Relaxed structures from a DFT study of a Ga vacancy near the interface of pseudomorphic Al0.25Ga0.75N on GaN(0001)

They can include metastable forms and reference structures, such as a clean host or a free molecule. Learned potentials proposed many of the starting structures, and made any amorphous part.

A periodic cell (Al20Ga139N160, net moment 1 μB), relaxed in r2SCAN:
319
Lattice="12.7344 0 0 0 11.0283 0 0 0 25.7721" pbc="T T T"
N 3.182 1.836 0.67
N 6.365 1.839 0.714
N 9.548 1.837 0.669
N 12.732 1.838 0.716
N 1.588 4.593 0.709
N 4.775 4.593 0.716
N 7.955 4.593 0.715
N 11.141 4.593 0.716
N 3.182 7.353 0.717
N 6.365 7.352 0.671
N 9.548 7.354 0.716
N 12.731 7.352 0.671
N 1.591 10.106 0.715
N 4.772 10.107 0.715
N 7.958 10.108 0.714
N 11.138 10.107 0.715
Ga 1.595 0.92 1.341
Ga 4.769 0.921 1.341
Ga 7.962 0.921 1.34
Ga 11.134 0.921 1.341
Ga 3.18 3.669 1.339
Ga 9.547 3.668 1.341
Ga 12.732 3.675 1.35
Ga 1.584 6.434 1.339
Ga 4.779 6.436 1.342
Ga 7.951 6.435 1.341
Ga 11.144 6.436 1.341
Ga 6.365 9.184 1.341
Ga 12.731 9.184 1.341
Ga 6.365 3.675 1.353
Ga 3.182 9.19 1.353
Ga 9.548 9.19 1.353
N 1.592 0.919 3.295
N 4.772 0.919 3.295
N 7.959 0.919 3.295
N 11.138 0.919 3.295
N 3.181 3.673 3.294
N 6.365 3.675 3.303
N 9.549 3.673 3.295
N 12.733 3.676 3.301
N 1.588 6.433 3.294
N 4.775 6.434 3.296
N 7.955 6.433 3.296
N 11.142 6.434 3.296
N 3.182 9.19 3.303
N 6.365 9.188 3.296
N 9.549 9.19 3.303
N 12.732 9.188 3.296
Ga 3.182 1.838 3.936
Ga 6.366 1.836 3.934
Ga 9.549 1.837 3.937
Ga 12.732 1.837 3.933
Ga 1.591 4.595 3.933
Ga 4.773 4.595 3.933
Ga 7.958 4.595 3.934
Ga 11.14 4.595 3.933
Ga 3.182 7.35 3.933
Ga 6.365 7.352 3.937
Ga 9.549 7.351 3.934
Ga 12.733 7.351 3.936
Ga 1.589 10.109 3.934
Ga 4.775 10.109 3.934
Ga 7.956 10.109 3.934
Ga 11.141 10.109 3.934
N 3.183 1.838 5.889
N 6.366 1.837 5.888
N 9.549 1.838 5.889
N 12.733 1.837 5.887
N 1.591 4.595 5.887
N 4.774 4.595 5.887
N 7.958 4.595 5.887
N 11.141 4.595 5.887
N -0.001 7.352 5.889
N 3.182 7.351 5.887
N 6.366 7.352 5.889
N 9.55 7.352 5.888
N 1.59 10.109 5.887
N 4.775 10.109 5.888
N 7.957 10.109 5.888
N 11.141 10.109 5.887
Ga 1.59 0.919 6.525
Ga 4.774 0.918 6.525
Ga 7.957 0.918 6.526
Ga 11.142 0.918 6.525
Ga 3.182 3.676 6.525
Ga 6.366 3.676 6.525
Ga 9.55 3.676 6.525
Ga 12.733 3.676 6.524
Ga 1.591 6.433 6.525
Ga 4.774 6.433 6.525
Ga 7.958 6.433 6.525
Ga 11.141 6.433 6.525
Ga 3.182 9.19 6.525
Ga 6.366 9.19 6.525
Ga 9.549 9.19 6.525
Ga 12.733 9.19 6.525
N 1.591 0.919 8.477
N 4.775 0.919 8.478
N 7.958 0.919 8.479
N 11.142 0.919 8.478
N -0.001 3.676 8.479
N 3.183 3.676 8.478
N 6.367 3.676 8.48
N 9.55 3.676 8.478
N 1.591 6.433 8.477
N 4.775 6.433 8.478
N 7.958 6.433 8.478
N 11.141 6.433 8.478
N 3.183 9.19 8.48
N 6.367 9.191 8.478
N 9.55 9.19 8.48
N 12.733 9.191 8.477
Ga -0.001 1.837 9.116
Ga 3.183 1.838 9.114
Ga 6.367 1.837 9.117
Ga 9.55 1.838 9.115
Ga 1.592 4.596 9.115
Ga 4.774 4.595 9.116
Ga 7.96 4.596 9.117
Ga 11.141 4.596 9.116
Ga -0.001 7.352 9.113
Ga 3.183 7.351 9.116
Ga 6.367 7.352 9.114
Ga 9.55 7.351 9.116
Ga 1.59 10.11 9.115
Ga 4.776 10.11 9.116
Ga 7.957 10.11 9.118
Ga 11.143 10.11 9.117
N -0.001 1.835 11.07
N 3.184 1.837 11.065
N 6.368 1.835 11.071
N 9.55 1.838 11.066
N 1.594 4.596 11.069
N 4.774 4.596 11.07
N 7.962 4.597 11.071
N 11.14 4.596 11.07
N -0.001 7.353 11.065
N 3.184 7.35 11.07
N 6.368 7.353 11.065
N 9.55 7.351 11.07
N 1.589 10.11 11.069
N 4.778 10.111 11.071
N 7.957 10.111 11.072
N 11.144 10.111 11.071
Ga 1.593 0.919 11.709
Ga 4.774 0.92 11.71
Ga 7.961 0.921 11.713
Ga 11.14 0.92 11.712
Ga -0.001 3.676 11.698
Ga 3.184 3.674 11.708
Ga 6.368 3.676 11.699
Ga 9.551 3.674 11.712
Ga 1.59 6.434 11.708
Ga 4.778 6.435 11.707
Ga 7.958 6.434 11.711
Ga 11.143 6.434 11.709
Ga -0.001 9.189 11.71
Ga 3.183 9.191 11.698
Ga 6.367 9.189 11.711
Ga 9.55 9.191 11.701
N 0 3.676 13.642
N 6.369 3.676 13.645
N 3.183 9.192 13.644
N 9.55 9.191 13.647
N 1.623 0.935 13.665
N 4.746 0.936 13.668
N 7.991 0.939 13.672
N 11.111 0.938 13.67
N 3.185 3.64 13.666
N 9.551 3.641 13.669
N 1.561 6.452 13.666
N 4.809 6.453 13.664
N 7.929 6.451 13.67
N 11.172 6.452 13.665
N -0.001 9.156 13.668
N 6.367 9.155 13.67
Ga 0.001 1.839 14.287
Al 3.183 1.836 14.269
Ga 6.367 1.839 14.288
Al 9.553 1.84 14.278
Ga 1.591 4.594 14.28
Ga 4.778 4.596 14.28
Ga 7.96 4.595 14.289
Ga 11.144 4.596 14.287
Ga 3.186 7.353 14.28
Al 6.368 7.353 14.273
Ga 9.552 7.353 14.287
Al 12.732 7.353 14.268
Ga 1.591 10.109 14.287
Ga 4.775 10.109 14.287
Ga 7.96 10.111 14.288
Ga 11.142 10.111 14.289
N 3.18 1.833 16.159
N 9.554 1.841 16.171
N 0.006 1.873 16.236
N 6.365 1.875 16.246
N 1.565 4.579 16.238
N 4.809 4.582 16.232
N 7.93 4.577 16.244
N 11.177 4.582 16.236
N 3.188 7.387 16.232
N 6.369 7.354 16.167
N 9.55 7.39 16.244
N 12.729 7.351 16.158
N 1.621 10.087 16.245
N 4.743 10.091 16.244
N 7.989 10.095 16.244
N 11.111 10.094 16.245
Ga 1.596 0.921 16.847
Ga 4.764 0.924 16.847
Ga 7.967 0.927 16.849
Ga 3.175 3.673 16.833
Al 6.365 3.679 16.842
Ga 1.585 6.426 16.828
Ga 4.782 6.436 16.839
Ga 7.953 6.437 16.846
Ga 11.148 6.435 16.847
Al 3.182 9.185 16.842
Ga 6.367 9.185 16.846
Al 9.55 9.192 16.844
Ga 12.731 9.178 16.846
Ga 11.143 0.929 16.854
Al 0.009 3.681 16.864
Ga 9.559 3.673 16.854
N 3.362 3.53 18.737
N 12.633 3.617 18.706
N 6.372 3.679 18.737
N 1.554 6.665 18.735
N 3.188 9.193 18.737
N 9.544 9.189 18.737
N 1.621 0.922 18.807
N 4.747 0.924 18.807
N 7.991 0.941 18.807
N 11.107 0.931 18.81
N 9.543 3.644 18.81
N 4.816 6.457 18.803
N 7.922 6.453 18.805
N 11.16 6.455 18.806
N 6.37 9.151 18.805
N 12.72 9.157 18.807
Al 3.172 1.799 19.42
Ga 6.365 1.846 19.407
Al 9.555 1.844 19.406
Ga 0.013 1.863 19.411
Ga 4.791 4.612 19.419
Ga 7.957 4.595 19.41
Ga 11.173 4.594 19.412
Ga 3.209 7.358 19.42
Al 6.372 7.355 19.409
Ga 9.542 7.359 19.41
Al 12.69 7.36 19.422
Ga 1.589 10.095 19.409
Ga 4.776 10.099 19.411
Ga 7.964 10.11 19.409
Ga 11.125 10.112 19.41
N 3.18 1.825 21.304
N 9.547 1.838 21.299
N 6.364 7.351 21.3
N 12.722 7.353 21.305
N 6.364 1.877 21.369
N 12.728 1.862 21.375
N 4.814 4.58 21.371
N 7.921 4.578 21.37
N 11.162 4.578 21.375
N 3.19 7.394 21.372
N 9.546 7.389 21.371
N 1.621 10.085 21.371
N 4.743 10.087 21.37
N 7.989 10.09 21.369
N 11.102 10.086 21.371
N 1.561 4.577 21.624
Ga 1.59 0.917 21.979
Ga 4.773 0.916 21.975
Ga 7.963 0.922 21.972
Ga 11.127 0.916 21.972
Ga 3.221 3.644 21.971
Al 12.684 3.647 21.975
Al 6.371 3.675 21.975
Ga 9.541 3.668 21.972
Ga 4.784 6.438 21.983
Ga 7.949 6.437 21.976
Ga 11.139 6.433 21.981
Ga 1.583 6.481 21.973
Al 3.184 9.195 21.976
Ga 6.367 9.181 21.975
Al 9.545 9.188 21.976
Ga 12.726 9.188 21.976
N 1.624 0.936 23.934
N 4.739 0.936 23.931
N 7.99 0.938 23.93
N 11.103 0.936 23.931
N 3.189 3.63 23.936
N 9.546 3.635 23.931
N 6.365 3.675 23.868
N 12.723 3.67 23.874
N 1.555 6.461 23.936
N 4.809 6.453 23.935
N 7.921 6.452 23.933
N 11.172 6.453 23.936
N 6.365 9.148 23.932
N 3.182 9.19 23.868
N 9.546 9.189 23.869
N 12.73 9.15 23.932
Al 3.182 1.831 24.546
Ga 6.366 1.841 24.534
Al 9.547 1.837 24.543
Ga 12.73 1.834 24.537
Ga 1.585 4.591 24.526
Ga 4.782 4.593 24.539
Ga 7.952 4.592 24.535
Ga 11.137 4.594 24.538
Ga 3.185 7.359 24.539
Al 6.367 7.352 24.546
Ga 9.546 7.357 24.537
Al 12.727 7.354 24.547
Ga 1.593 10.104 24.536
Ga 4.771 10.105 24.536
Ga 7.96 10.107 24.535
Ga 11.133 10.106 24.535

A periodic cell (Al20Ga139N160, charge +4, net moment 1 μB), relaxed in r2SCAN:
319
Lattice="12.7344 0 0 0 11.0283 0 0 0 25.7721" pbc="T T T"
N 0.001 7.334 0.648
N 3.175 1.829 0.672
N 6.357 1.829 0.716
N 9.541 1.827 0.675
N 12.726 1.833 0.709
N 1.583 4.582 0.682
N 4.767 4.583 0.717
N 7.947 4.585 0.719
N 11.139 4.581 0.707
N 3.167 7.337 0.695
N 6.356 7.341 0.67
N 9.543 7.343 0.719
N 1.585 10.096 0.719
N 4.763 10.096 0.715
N 7.951 10.097 0.716
N 11.134 10.095 0.721
Ga 1.586 0.911 1.362
Ga 4.764 0.91 1.363
Ga 7.956 0.91 1.361
Ga 11.128 0.912 1.36
Ga 3.172 3.66 1.358
Ga 6.362 3.663 1.376
Ga 9.543 3.658 1.359
Ga 12.727 3.666 1.366
Ga 1.577 6.421 1.355
Ga 4.771 6.43 1.358
Ga 7.944 6.427 1.363
Ga 11.143 6.426 1.352
Ga 3.175 9.175 1.368
Ga 6.36 9.174 1.361
Ga 9.541 9.181 1.375
Ga 12.727 9.167 1.357
N 1.588 0.913 3.3
N 4.768 0.913 3.301
N 7.956 0.914 3.301
N 11.138 0.914 3.3
N 3.176 3.669 3.296
N 6.361 3.67 3.309
N 9.548 3.669 3.299
N 12.733 3.671 3.301
N 1.586 6.424 3.293
N 4.77 6.428 3.297
N 7.953 6.428 3.302
N 11.143 6.428 3.294
N 3.179 9.18 3.304
N 6.362 9.182 3.301
N 9.546 9.184 3.31
N 12.731 9.177 3.297
Ga 3.179 1.832 3.949
Ga 6.363 1.83 3.948
Ga 9.547 1.832 3.948
Ga 12.73 1.832 3.946
Ga 1.588 4.589 3.949
Ga 4.769 4.59 3.946
Ga 7.957 4.59 3.946
Ga 11.139 4.59 3.945
Ga 3.178 7.343 3.947
Ga 6.363 7.346 3.949
Ga 9.549 7.345 3.945
Ga 12.731 7.344 3.949
Ga 1.587 10.101 3.945
Ga 4.771 10.102 3.946
Ga 7.954 10.104 3.947
Ga 11.141 10.103 3.946
N 0 1.838 5.895
N 3.183 1.837 5.896
N 6.367 1.835 5.895
N 9.552 1.836 5.895
N 1.592 4.594 5.897
N 4.774 4.593 5.895
N 7.96 4.593 5.894
N 11.144 4.594 5.894
N 0.001 7.349 5.897
N 3.182 7.349 5.896
N 6.366 7.349 5.896
N 9.553 7.349 5.894
N 1.591 10.107 5.895
N 4.774 10.107 5.894
N 7.959 10.107 5.895
N 11.145 10.107 5.895
Ga 1.591 0.917 6.528
Ga 4.776 0.917 6.528
Ga 7.96 0.917 6.529
Ga 11.143 0.917 6.529
Ga 0.001 3.675 6.532
Ga 3.183 3.675 6.532
Ga 6.368 3.674 6.527
Ga 9.552 3.674 6.528
Ga 1.592 6.431 6.534
Ga 4.775 6.432 6.53
Ga 7.961 6.431 6.527
Ga 11.143 6.431 6.532
Ga 0 9.188 6.532
Ga 3.183 9.188 6.53
Ga 6.368 9.189 6.527
Ga 9.552 9.188 6.528
N 1.595 0.921 8.485
N 4.779 0.922 8.484
N 7.965 0.922 8.485
N 11.147 0.922 8.486
N 0.006 3.679 8.493
N 3.186 3.679 8.491
N 6.373 3.679 8.486
N 9.557 3.678 8.485
N 1.595 6.435 8.495
N 4.778 6.437 8.489
N 7.965 6.435 8.484
N 11.149 6.436 8.491
N 0.003 9.191 8.492
N 3.186 9.192 8.492
N 6.372 9.194 8.483
N 9.556 9.193 8.487
Ga 0.004 1.838 9.111
Ga 3.188 1.838 9.107
Ga 6.373 1.839 9.107
Ga 9.556 1.841 9.111
Ga 1.597 4.598 9.117
Ga 4.782 4.597 9.106
Ga 7.967 4.598 9.109
Ga 11.145 4.598 9.111
Ga 0.003 7.355 9.116
Ga 3.187 7.354 9.114
Ga 6.375 7.357 9.103
Ga 9.555 7.355 9.11
Ga 1.594 10.115 9.11
Ga 4.783 10.113 9.106
Ga 7.963 10.114 9.109
Ga 11.146 10.115 9.112
N 0.007 1.843 11.078
N 3.19 1.84 11.073
N 6.378 1.841 11.072
N 9.562 1.846 11.076
N 1.602 4.605 11.097
N 4.786 4.601 11.073
N 7.974 4.603 11.075
N 11.148 4.603 11.079
N 0.008 7.359 11.093
N 3.189 7.357 11.093
N 6.38 7.361 11.066
N 9.56 7.359 11.077
N 1.595 10.123 11.08
N 4.788 10.117 11.072
N 7.966 10.118 11.074
N 11.151 10.123 11.08
Ga 1.597 0.932 11.7
Ga 4.787 0.926 11.69
Ga 7.971 0.927 11.694
Ga 11.15 0.931 11.703
Ga 0 3.678 11.68
Ga 3.202 3.674 11.681
Ga 6.383 3.679 11.677
Ga 9.56 3.681 11.7
Ga 1.597 6.443 11.697
Ga 4.797 6.439 11.677
Ga 7.968 6.44 11.69
Ga 11.143 6.436 11.694
Ga 0.004 9.206 11.691
Ga 3.193 9.21 11.673
Ga 6.378 9.197 11.69
Ga 9.558 9.2 11.684
N 6.388 3.683 13.639
N 3.194 9.219 13.643
N 9.563 9.204 13.648
N 4.761 0.946 13.666
N 8.005 0.948 13.669
N 1.624 0.955 13.684
N 11.13 0.957 13.688
N 3.209 3.641 13.666
N 0.004 3.682 13.654
N 9.571 3.653 13.682
N 1.573 6.462 13.743
N 4.832 6.459 13.659
N 7.942 6.459 13.666
N 11.174 6.453 13.68
N 0.005 9.178 13.674
N 6.379 9.166 13.666
Al 3.201 1.835 14.247
Ga 1.611 4.556 14.204
Ga 4.805 4.602 14.242
Ga 3.243 7.391 14.196
Al 6.391 7.367 14.243
Al 12.706 7.386 14.215
Ga 6.385 1.846 14.258
Al 9.56 1.85 14.259
Ga 0.008 1.856 14.294
Ga 7.975 4.605 14.258
Ga 11.156 4.601 14.28
Ga 9.551 7.369 14.258
Ga 1.597 10.129 14.261
Ga 4.798 10.127 14.258
Ga 7.969 10.124 14.261
Ga 11.143 10.132 14.267
N 3.195 1.839 16.155
N 6.38 1.882 16.233
N 9.564 1.851 16.167
N 1.601 4.582 16.248
N 4.835 4.592 16.217
N 7.951 4.588 16.234
N 3.219 7.411 16.235
N 6.383 7.365 16.153
N 9.56 7.407 16.235
N 12.723 7.378 16.17
N 1.628 10.11 16.245
N 4.755 10.099 16.236
N 7.998 10.105 16.234
N 11.123 10.12 16.247
N 0.022 1.936 16.307
N 11.214 4.588 16.287
Ga 1.614 6.453 16.355
Ga 1.611 0.942 16.831
Ga 4.79 0.929 16.809
Ga 7.974 0.931 16.823
Ga 11.148 0.955 16.83
Ga 3.23 3.671 16.778
Al 6.393 3.679 16.808
Ga 9.562 3.675 16.816
Ga 4.818 6.436 16.787
Ga 7.966 6.444 16.805
Ga 11.13 6.447 16.811
Ga 0.003 9.223 16.811
Al 3.192 9.22 16.802
Ga 6.383 9.196 16.814
Al 9.555 9.213 16.817
Al 0.054 3.738 16.872
N 3.413 3.508 18.706
N 6.388 3.675 18.715
N 3.17 9.199 18.714
N 9.553 9.211 18.723
N 1.622 0.937 18.809
N 4.757 0.93 18.786
N 8 0.945 18.792
N 11.131 0.992 18.803
N 9.558 3.638 18.788
N 4.839 6.442 18.77
N 7.927 6.444 18.777
N 11.126 6.456 18.786
N 6.372 9.147 18.788
N 12.729 9.173 18.785
N 0.138 3.811 18.924
Al 3.193 1.773 19.407
Ga 6.382 1.844 19.396
Al 9.543 1.844 19.41
Ga 4.83 4.598 19.399
Ga 7.953 4.594 19.398
Al 6.416 7.359 19.394
Ga 9.478 7.393 19.403
Ga 1.587 10.109 19.423
Ga 4.816 10.133 19.396
Ga 7.96 10.124 19.402
Ga 11.098 10.171 19.404
Ga 0.023 1.812 19.47
Ga 11.027 4.644 19.458
Ga 3.501 7.528 19.484
Al 12.386 7.539 19.51
N 0.97 4.716 19.605
N 1.106 4.624 20.871
N 3.163 1.806 21.287
N 9.531 1.827 21.294
N 4.814 4.574 21.346
N 7.909 4.577 21.348
N 6.347 7.338 21.277
N 3.168 7.363 21.328
N 12.69 7.365 21.288
N 4.726 10.06 21.345
N 12.705 1.815 21.389
N 6.35 1.865 21.355
N 11.092 4.577 21.371
N 9.528 7.388 21.352
N 1.611 10.078 21.363
N 7.974 10.08 21.354
N 11.089 10.074 21.352
Ga 1.544 6.475 21.9
Ga 1.578 0.899 22.018
Ga 4.796 0.867 21.991
Ga 7.951 0.904 21.986
Ga 11.084 0.887 22.006
Ga 9.486 3.639 22.005
Al 12.567 3.578 21.966
Al 6.399 3.655 21.983
Ga 4.801 6.419 22.011
Ga 7.935 6.428 21.99
Ga 11.085 6.426 22.021
Al 3.164 9.203 21.997
Ga 6.366 9.166 21.985
Al 9.525 9.183 21.986
Ga 12.711 9.218 22.013
Ga 3.449 3.49 22.061
N 12.725 3.665 23.813
N 1.541 6.411 23.827
N 1.615 0.919 23.938
N 4.726 0.921 23.921
N 7.978 0.928 23.925
N 11.091 0.924 23.936
N 3.172 3.618 23.909
N 9.533 3.621 23.933
N 6.352 3.664 23.858
N 4.798 6.441 23.925
N 7.91 6.442 23.925
N 11.158 6.441 23.931
N 6.354 9.137 23.921
N 12.722 9.136 23.93
N 3.168 9.168 23.859
N 9.538 9.179 23.863
Ga 1.561 4.576 24.528
Ga 3.167 7.336 24.538
Al 12.719 7.334 24.54
Al 3.17 1.797 24.577
Ga 6.359 1.828 24.558
Al 9.532 1.822 24.568
Ga 12.718 1.823 24.553
Ga 4.792 4.592 24.574
Ga 7.942 4.585 24.563
Ga 11.127 4.58 24.553
Al 6.362 7.348 24.564
Ga 9.529 7.354 24.563
Ga 1.584 10.086 24.568
Ga 4.763 10.085 24.559
Ga 7.951 10.097 24.555
Ga 11.118 10.091 24.567

A periodic cell (Al20Ga139N160, charge +2, net moment 1 μB), relaxed in r2SCAN:
319
Lattice="12.7344 0 0 0 11.0283 0 0 0 25.7721" pbc="T T T"
N 3.165 1.842 0.639
N 6.348 1.833 0.706
N 9.532 1.83 0.673
N 12.717 1.836 0.706
N 1.57 4.589 0.688
N 4.748 4.584 0.682
N 7.934 4.589 0.714
N 11.125 4.587 0.712
N 3.159 7.343 0.693
N 6.346 7.345 0.665
N 9.532 7.349 0.719
N 12.723 7.342 0.655
N 1.578 10.103 0.715
N 4.754 10.102 0.707
N 7.942 10.101 0.713
N 11.125 10.1 0.72
Ga 1.584 0.922 1.336
Ga 4.748 0.92 1.334
Ga 7.944 0.916 1.346
Ga 11.121 0.917 1.348
Ga 3.163 3.665 1.336
Ga 6.341 3.67 1.347
Ga 9.529 3.663 1.347
Ga 1.569 6.426 1.342
Ga 4.759 6.425 1.331
Ga 7.933 6.43 1.348
Ga 11.133 6.43 1.344
Ga 6.348 9.179 1.344
Ga 12.72 9.175 1.346
Ga 12.717 3.671 1.353
Ga 3.167 9.18 1.352
Ga 9.532 9.186 1.363
N 1.584 0.917 3.288
N 4.759 0.917 3.286
N 7.948 0.917 3.295
N 11.132 0.917 3.296
N 3.17 3.672 3.286
N 6.352 3.674 3.294
N 9.539 3.671 3.295
N 12.725 3.674 3.298
N 1.579 6.429 3.29
N 4.764 6.429 3.284
N 7.945 6.431 3.296
N 11.135 6.431 3.293
N 3.173 9.183 3.297
N 6.355 9.185 3.293
N 9.54 9.187 3.306
N 12.725 9.182 3.294
Ga 3.173 1.836 3.935
Ga 6.354 1.835 3.93
Ga 9.54 1.835 3.938
Ga 12.726 1.834 3.934
Ga 1.582 4.592 3.936
Ga 4.762 4.592 3.932
Ga 7.947 4.591 3.933
Ga 11.132 4.593 3.935
Ga 3.174 7.346 3.933
Ga 6.354 7.348 3.935
Ga 9.541 7.348 3.937
Ga 12.725 7.348 3.94
Ga 1.582 10.106 3.932
Ga 4.765 10.107 3.931
Ga 7.947 10.107 3.936
Ga 11.135 10.106 3.937
N 3.18 1.839 5.887
N 6.364 1.837 5.885
N 9.548 1.837 5.89
N 12.732 1.838 5.888
N 1.589 4.595 5.889
N 4.771 4.595 5.886
N 7.956 4.594 5.886
N 11.14 4.595 5.889
N 3.179 7.35 5.888
N 6.363 7.351 5.888
N 9.549 7.351 5.89
N 12.732 7.351 5.893
N 1.588 10.109 5.887
N 4.771 10.109 5.885
N 7.956 10.109 5.889
N 11.141 10.108 5.891
Ga 1.589 0.918 6.522
Ga 4.773 0.919 6.52
Ga 7.956 0.919 6.523
Ga 11.141 0.919 6.524
Ga 3.18 3.676 6.524
Ga 6.365 3.675 6.521
Ga 9.548 3.675 6.523
Ga 12.732 3.676 6.526
Ga 1.59 6.432 6.527
Ga 4.772 6.433 6.523
Ga 7.957 6.432 6.522
Ga 11.14 6.432 6.527
Ga 3.181 9.19 6.523
Ga 6.364 9.19 6.521
Ga 9.549 9.19 6.525
Ga 12.732 9.19 6.527
N 1.595 0.921 8.479
N 4.78 0.922 8.477
N 7.966 0.922 8.48
N 11.148 0.922 8.482
N 0.006 3.679 8.487
N 3.186 3.678 8.483
N 6.373 3.678 8.48
N 9.557 3.678 8.481
N 1.595 6.435 8.488
N 4.778 6.436 8.482
N 7.966 6.434 8.479
N 11.149 6.435 8.486
N 0.004 9.191 8.487
N 3.187 9.191 8.485
N 6.373 9.193 8.477
N 9.556 9.193 8.485
Ga 0.005 1.838 9.113
Ga 3.188 1.837 9.108
Ga 6.374 1.839 9.109
Ga 9.557 1.841 9.114
Ga 1.598 4.598 9.116
Ga 4.782 4.596 9.106
Ga 7.968 4.597 9.111
Ga 11.146 4.597 9.113
Ga 0.005 7.354 9.117
Ga 3.188 7.353 9.114
Ga 6.375 7.356 9.104
Ga 9.556 7.354 9.113
Ga 1.595 10.114 9.112
Ga 4.784 10.113 9.107
Ga 7.964 10.113 9.111
Ga 11.148 10.115 9.115
N 0.011 1.841 11.076
N 3.194 1.838 11.068
N 6.382 1.838 11.069
N 9.567 1.844 11.076
N 1.606 4.602 11.088
N 4.79 4.598 11.068
N 7.979 4.6 11.074
N 11.153 4.6 11.077
N 0.012 7.356 11.088
N 3.193 7.354 11.086
N 6.383 7.358 11.063
N 9.565 7.356 11.077
N 1.599 10.12 11.077
N 4.792 10.115 11.068
N 7.97 10.116 11.073
N 11.156 10.121 11.079
Ga 1.601 0.93 11.71
Ga 4.79 0.924 11.698
Ga 7.975 0.925 11.704
Ga 11.156 0.93 11.715
Ga 0.007 3.676 11.692
Ga 3.205 3.673 11.692
Ga 6.386 3.678 11.687
Ga 9.566 3.679 11.712
Ga 1.602 6.437 11.707
Ga 4.799 6.435 11.687
Ga 7.972 6.437 11.699
Ga 11.149 6.433 11.705
Ga 0.009 9.202 11.701
Ga 3.197 9.206 11.681
Ga 6.382 9.194 11.698
Ga 9.563 9.198 11.694
N 6.394 3.68 13.639
N 3.2 9.213 13.642
N 4.767 0.942 13.664
N 8.014 0.946 13.671
N 1.63 0.951 13.684
N 11.14 0.954 13.692
N 3.215 3.636 13.66
N 0.015 3.679 13.653
N 9.582 3.65 13.686
N 11.184 6.448 13.684
N 1.58 6.455 13.727
N 4.837 6.454 13.657
N 7.95 6.456 13.667
N 0.013 9.17 13.676
N 6.387 9.162 13.666
N 9.572 9.201 13.651
Ga 1.623 4.549 14.241
Ga 3.245 7.382 14.213
Al 12.721 7.376 14.231
Al 3.208 1.836 14.268
Ga 6.389 1.845 14.276
Al 9.57 1.847 14.276
Ga 0.019 1.859 14.319
Ga 4.806 4.594 14.27
Ga 7.982 4.599 14.275
Ga 11.171 4.593 14.307
Al 6.396 7.361 14.255
Ga 9.561 7.364 14.274
Ga 1.606 10.126 14.277
Ga 4.803 10.123 14.273
Ga 7.976 10.12 14.276
Ga 11.154 10.128 14.285
N 3.204 1.833 16.153
N 9.578 1.846 16.176
N 6.389 1.877 16.237
N 1.616 4.573 16.249
N 4.845 4.586 16.219
N 7.965 4.582 16.238
N 0.005 7.366 16.177
N 3.226 7.403 16.233
N 6.394 7.36 16.155
N 9.573 7.403 16.241
N 1.637 10.1 16.248
N 4.764 10.09 16.237
N 8.009 10.1 16.24
N 0.035 1.939 16.317
N 11.234 4.579 16.3
N 11.138 10.115 16.257
Ga 1.629 6.433 16.401
Ga 4.79 0.929 16.835
Ga 7.984 0.93 16.841
Al 6.398 3.678 16.834
Ga 9.577 3.672 16.846
Ga 4.828 6.422 16.808
Ga 7.974 6.437 16.825
Ga 11.142 6.438 16.835
Ga 0.018 9.21 16.836
Al 3.202 9.21 16.818
Ga 6.39 9.189 16.832
Al 9.567 9.209 16.834
Ga 1.629 0.94 16.851
Ga 11.166 0.955 16.857
Al 0.085 3.741 16.938
Ga 3.251 3.654 16.902
N 6.419 3.677 18.723
N 3.178 9.175 18.721
N 9.568 9.209 18.733
N 1.641 0.92 18.809
N 4.774 0.896 18.792
N 8.015 0.941 18.8
N 11.16 0.989 18.821
N 3.331 3.541 18.761
N 9.583 3.638 18.806
N 4.851 6.435 18.772
N 7.942 6.441 18.787
N 11.132 6.451 18.796
N 0.014 9.134 18.801
N 6.387 9.134 18.796
N 0.15 3.836 18.985
Al 3.217 1.839 19.377
Ga 6.378 1.849 19.392
Al 9.562 1.844 19.419
Ga 4.772 4.539 19.375
Ga 7.965 4.582 19.411
Al 6.417 7.342 19.4
Ga 9.498 7.385 19.414
Ga 1.603 10.108 19.428
Ga 4.821 10.121 19.41
Ga 7.969 10.12 19.409
Ga 11.126 10.157 19.416
Ga 0.073 1.854 19.474
Ga 11.097 4.622 19.469
Ga 3.498 7.495 19.496
Al 12.451 7.467 19.519
N 1.036 4.789 19.674
N 1.325 4.562 21.075
N 3.159 1.802 21.272
N 9.53 1.829 21.303
N 4.775 4.57 21.339
N 6.342 7.34 21.284
N 3.149 7.361 21.339
N 12.686 7.359 21.313
N 12.707 1.84 21.399
N 6.346 1.865 21.352
N 7.891 4.571 21.363
N 11.096 4.577 21.395
N 9.523 7.389 21.364
N 1.605 10.074 21.369
N 4.721 10.064 21.357
N 7.973 10.082 21.362
N 11.091 10.079 21.363
Ga 3.149 3.638 21.841
Ga 1.529 6.41 21.911
Ga 1.587 0.91 21.991
Ga 4.755 0.911 21.968
Ga 7.94 0.914 21.977
Ga 11.098 0.904 21.996
Ga 9.486 3.65 22
Al 12.619 3.627 21.97
Al 6.334 3.66 21.965
Ga 4.784 6.398 21.986
Ga 7.925 6.424 21.985
Ga 11.085 6.42 22.021
Al 3.159 9.194 21.991
Ga 6.354 9.171 21.98
Al 9.525 9.187 21.984
Ga 12.714 9.206 22.009
N 3.124 3.639 23.823
N 12.705 3.671 23.839
N 1.603 0.924 23.928
N 4.715 0.93 23.914
N 7.969 0.931 23.925
N 11.082 0.928 23.937
N 9.517 3.625 23.94
N 6.335 3.667 23.852
N 1.529 6.427 23.855
N 4.785 6.446 23.916
N 7.899 6.446 23.928
N 11.148 6.447 23.942
N 6.345 9.141 23.924
N 12.714 9.142 23.936
N 3.159 9.174 23.86
N 9.53 9.183 23.867
Al 3.157 1.84 24.515
Ga 6.343 1.834 24.534
Ga 12.712 1.831 24.537
Ga 1.558 4.579 24.519
Ga 4.737 4.575 24.505
Ga 7.919 4.585 24.545
Ga 11.114 4.581 24.547
Ga 3.155 7.339 24.523
Al 6.344 7.346 24.549
Al 12.714 7.339 24.538
Ga 4.752 10.1 24.538
Ga 7.94 10.102 24.543
Al 9.522 1.827 24.557
Ga 9.519 7.356 24.554
Ga 1.578 10.098 24.551
Ga 11.112 10.098 24.555
